## BaGa2Ge2 (space group P-3m1)
r²SCAN results
formation energy: -0.40 eV per atom

## ordered Fe3Ga0.5Al0.5 (space group P4/mmm, no. 123)
r²SCAN results
formation energy: -0.15 eV per atom

## rhombohedral Sb2Te3 (space group R-3m)
rev-vdW-DF2 results
formation energy: -0.12 eV per atom
experiment: formation enthalpy -56.5 kJ/mol (rhombohedral, 298 K)

## Au2HgP2 (space group Cmcm, no. 63)
r2SCAN+rVV10 results
formation energy: -0.17 eV per atom